| Crystal | Space group | Functional | Result |
|---|---|---|---|
| rhombohedral BiCl₃ | #148 | HSE06 hybrid DFT | calculated direct gap Eg^dir 4.16 eV |
| cubic CsBaCl₃ | #221 | r2SCAN0 | calculated direct gap Eg^dir 7.15 eV; ρ 2.92 g cm⁻³; decomposition energy ΔEd (compound minus competing phases) 97 meV per atom |
| cubic Cs₂TlCuF₆ | #225 | HSE06 hybrid DFT | calculated direct gap Eg^dir 2.33 eV; ρ 5.59 g cm⁻³ |
| triclinic RbLi₃SiO₄ | #2 | HSE06 hybrid DFT | calculated direct gap Eg^dir 6.32 eV |
| rhombohedral Sr₃ZrAs₂S₂ | #166 | HSE06 hybrid DFT | calculated direct gap Eg^dir 1.06 eV; ρ 4.52 g cm⁻³; decomposition energy ΔEd (compound minus competing phases) 19 meV per atom |
| orthorhombic InGaSnCl₆ | #33 | HSEsol | calculated direct gap Eg^dir 4.20 eV; calculated fundamental gap including spin–orbit effects 4.15 eV; ρ 2.78 g cm⁻³; decomposition energy ΔEd (compound minus competing phases) 30 meV per atom |
| rhombohedral Li₂ZrCl₆ | #148 | HSE06 hybrid DFT | calculated direct gap Eg^dir 4.93 eV |
| triclinic CaB₈O₇N₄ | #1 | r2SCAN meta-GGA | calculated direct gap Eg^dir 4.66 eV |
| orthorhombic KGeH₃ | #62 | r2SCAN meta-GGA | calculated direct gap Eg^dir 2.92 eV |
| trigonal Mg₃Zn₃N₄ | #156 | HSE06 hybrid DFT | calculated direct gap Eg^dir 1.30 eV; ρ 4.49 g cm⁻³ |
| LiLuO2 | I41/amd | HSE06 hybrid DFT | calculated direct gap Eg^dir 5.90 eV |
| rhombohedral Pb₂MgWO₆ | #146 | HSE06 hybrid DFT | calculated direct gap Eg^dir 4.07 eV |